Simulation summary

L12-ordered NiPt3; r²SCAN (remark: doubtful); density of electronic states g(E) within roughly 0.2 eV on either side of the Fermi level: 1.327 states/eV per atom; average band velocity magnitude at E_F: 3.227 10⁵ m/s; spin polarization around the Fermi energy: -47.57 %